formula	system	theory	electronic DOS in a window of about ±0.2 eV centered on the Fermi energy [states/eV per atom]	E_strained − E_unstrained [meV/atom]	tension-positive uniaxial stress [GPa]
tetragonal molybdenum monoboride	[001] axis strained uniaxially by -1.5%	mBEEF	0.306	3.791	-7.708